Relaxed structures from a DFT study of the aqueous half-reaction [WOF4(H2O)]⁻ + e⁻ ⇌ [WF4(OH)2]²⁻

They can include metastable forms and fragments. Learned potentials proposed many of the starting structures.

A dissolved species (4 F, 2 H, 2 O and 1 W atoms, charge -2, triplet), relaxed in B3LYP-D4 in a continuum of water:
9
pbc="F F F"
W 0.331 -0.137 -0.044
F -0.617 -0.167 1.774
F 1.005 -2.023 0.246
F 2.076 0.37 0.845
F 1.265 -0.097 -1.871
O -0.12 1.784 -0.25
O -1.303 -0.859 -0.906
H -2.035 -1.036 -0.293
H -0.602 2.166 0.5

A dissolved species (4 F, 2 H, 2 O and 1 W atoms, charge -2, triplet), relaxed in B3LYP-D4 in a continuum of water:
9
pbc="F F F"
W 0.097 0.126 -0.089
F -0.999 -1.293 0.907
F -1.549 0.7 -1.067
F 1.736 -0.456 0.896
F 1.192 1.546 -1.085
O 0.515 -1.181 -1.552
O -0.287 1.475 1.346
H 0.131 -2.064 -1.433
H -0.834 1.148 2.077

A dissolved species (4 F, 2 H, 2 O and 1 W atoms, charge -2, triplet), relaxed in B3LYP-D4 in a continuum of water:
9
pbc="F F F"
W -0.001 -0.002 0
F -2.02 0.226 -0.279
F -0.245 -1.985 0.007
F 0.245 1.982 -0.007
F 2.019 -0.231 0.279
O -0.28 0.044 1.986
O 0.28 -0.042 -1.986
H 0.522 -0.083 2.517
H -0.52 0.092 -2.518

A dissolved species (4 F, 2 H, 2 O and 1 W atoms, charge -2, triplet), relaxed in B3LYP-D4 in a continuum of water:
9
pbc="F F F"
W 0.11 -0.339 -0.254
F 1.531 -1.069 -1.577
F 1.358 -0.612 1.269
F -1.217 -0.283 -1.731
F -0.501 -2.235 0.065
O -1.335 0.401 1.037
O 0.772 1.484 -0.618
H -1.018 0.469 1.95
H 0.299 2.184 -0.139

A dissolved species (4 F, 2 H, 2 O and 1 W atoms, charge -2, triplet), relaxed in B3LYP-D4 in a continuum of water:
9
pbc="F F F"
W -0.371 -0.095 -0.115
F -0.696 1.849 0.154
F -2.379 -0.472 0.232
F -0.79 0.236 -2.057
F -0.122 -2.007 -0.606
O -0.019 -0.425 1.797
O 1.651 0.256 -0.431
H 0.91 -0.335 2.066
H 1.815 0.992 -1.039

A dissolved species (4 F, 2 H, 2 O and 1 W atoms, charge -2, singlet), relaxed in B3LYP-D4 in a continuum of water:
9
pbc="F F F"
W 0.057 0.039 0.111
F -0.572 1.845 -0.074
F -0.75 0.066 2.039
F 0.818 -1.667 0.555
F 1.968 0.843 0.37
O 0.788 -0.002 -1.754
O -1.769 -0.731 -0.185
H 1.694 0.367 -1.737
H -2.234 -0.759 0.675

A dissolved species (4 F, 1 O and 1 W atoms, charge -2, singlet), relaxed in B3LYP-D4 in a continuum of water:
6
pbc="F F F"
W -0.044 0.205 0.071
F 1.749 0.092 -0.9
F 0.969 -0.886 1.468
F -0.753 -0.126 -1.815
F -1.535 -1.104 0.554
O -0.385 1.818 0.623

A dissolved species (4 F, 2 H, 2 O and 1 W atoms, charge -2, singlet), relaxed in B3LYP-D4 in a continuum of water:
9
pbc="F F F"
W -0.278 -0.561 0.19
F -0.724 -2.219 1.321
F -1.62 0.52 1.387
F 1.344 -1.637 -0.598
F 1.058 -0.084 1.662
O 0.508 1.317 -0.657
O -1.362 -0.797 -1.181
H -0.022 2.13 -0.694
H 1.097 1.331 -1.429

A dissolved species (4 F, 2 H, 2 O and 1 W atoms, charge -2, singlet), relaxed in B3LYP-D4 in a continuum of water:
9
pbc="F F F"
W 0.073 0.031 -0.307
F 1.333 -1.419 -0.292
F 1.207 0.866 -1.86
F -1.198 1.441 -0.603
F -1.192 -1.206 -1.41
O 1.303 1.231 0.758
O -1.01 -0.761 1.186
H -1.668 -1.381 0.814
H 1.152 1.197 1.714

A dissolved species (4 F, 2 H, 2 O and 1 W atoms, charge -2, singlet), relaxed in B3LYP-D4 in a continuum of water:
9
pbc="F F F"
W 0.142 0.291 -0.228
F 0.219 0.823 -2.247
F -1.881 0.32 0.149
F 2.158 0.534 -0.49
F 0.152 2.19 0.213
O 0.082 -0.211 1.715
O 0.081 -1.522 -0.863
H -0.106 -2.262 -0.266
H -0.847 -0.162 2.018

A dissolved species with 12 outer waters (4 F, 26 H, 14 O and 1 W atoms, charge -2, triplet), relaxed in B3LYP-D4 in a continuum of water:
45
pbc="F F F"
W 1.237 0.352 0.291
F 0.642 0.054 2.254
F 2.106 -1.513 0.331
F 3.044 0.898 0.934
F 1.874 0.609 -1.653
O 0.605 2.196 0.275
O -0.428 -0.533 -0.374
H -1.022 -0.883 0.316
H 0.194 2.608 1.075
O 1.83 -4.744 3.379
H 1.622 -5.688 3.323
H 1.366 -4.34 2.603
O -0.964 3.216 -1.66
H -0.344 2.882 -0.959
H -1.315 2.377 -2.047
O 1.601 2.989 -3.025
H 0.707 3.236 -2.717
H 1.779 2.161 -2.532
O -0.761 3.575 2.241
H -0.975 2.867 2.889
H -1.551 3.672 1.662
O 0.561 -3.576 1.24
H 1.156 -2.877 0.893
H -0.203 -3.068 1.589
O 0.56 -0.33 -3.877
H 0.256 -1.196 -3.531
H 1.092 0.024 -3.134
O -1.363 -1.753 2.12
H -1.993 -1.796 2.853
H -0.683 -1.095 2.383
O -0.922 1.419 3.972
H -0.343 0.902 3.367
H -1.757 0.928 3.995
O 2.491 -3.024 -1.926
H 2.521 -2.471 -1.119
H 1.54 -2.991 -2.158
O -2.765 3.921 0.312
H -3.452 3.237 0.334
H -2.19 3.679 -0.458
O -1.717 0.704 -2.501
H -1.041 0.46 -3.169
H -1.364 0.271 -1.688
O -0.239 -2.488 -2.279
H -1.033 -3.042 -2.275
H -0.36 -1.826 -1.549

A dissolved species with 12 outer waters (4 F, 26 H, 14 O and 1 W atoms, charge -2, triplet), relaxed in B3LYP-D4 in a continuum of water:
45
pbc="F F F"
W 0.312 0.361 -0.241
F -0.42 0.912 1.594
F 1.046 -1.404 0.531
F 2.147 1.021 0.336
F 1.092 -0.19 -2.059
O -0.129 2.153 -0.912
O -1.34 -0.582 -0.739
H -1.952 -0.849 -0.018
H -0.44 2.798 -0.238
O -0.931 -0.183 3.975
H -0.711 0.283 3.135
H -1.913 -0.216 3.972
O -2.862 -1.739 1.342
H -3.367 -2.492 0.998
H -2.036 -2.127 1.73
O 2.939 1.371 -3.194
H 2.637 2.243 -2.847
H 2.294 0.739 -2.798
O 2.165 3.444 1.495
H 2.816 3.989 1.028
H 2.209 2.561 1.057
O -3.718 -0.387 3.587
H -3.537 -0.914 2.772
H -4.161 -1.003 4.19
O 1.797 3.656 -2.088
H 2.319 3.99 -1.343
H 1.079 3.115 -1.664
O -0.774 -4.964 1.07
H -0.272 -4.578 0.314
H -0.783 -4.236 1.72
O -0.46 4.167 1.038
H -0.484 5.027 0.592
H 0.497 4.002 1.223
O 2.771 1.324 -5.925
H 3.648 1.047 -6.228
H 2.841 1.337 -4.936
O -1.324 -2.559 -2.553
H -2.17 -3.024 -2.475
H -1.388 -1.797 -1.913
O -0.492 -2.483 2.493
H 0.121 -2.111 1.82
H -0.589 -1.763 3.16
O 0.664 -3.686 -0.962
H 0.888 -2.88 -0.45
H -0.031 -3.374 -1.587
